Computed values

VSi2 [P6222, #180], at stoichiometry by r²SCAN + transition-state theory with r²SCAN vibrations (remark: this method missed its lab check on diffusion in compounds; leaves out a mechanism that could be faster; a lower path may exist; uses lower magnetic states in which it wasn't relaxed) -> activation energy for net-transport (non-tracer) diffusion of V along the c axis at 300 °C 6.87 eV, log10 D_V (cm²/s) at 100 °C, ∥ c, net transport, not tracer -91.0, log10 D_V (cm²/s) at 300 °C, ∥ c, net transport, not tracer -58.7, log10 D_V (cm²/s) at 400 °C, ∥ c, net transport, not tracer -49.7, c-axis diffusion prefactor D0 for net mass transport of V (non-tracer) 50 cm²/s, ΔV* for V diffusion ∥ c (net transport, not tracer) 1.28 atomic volumes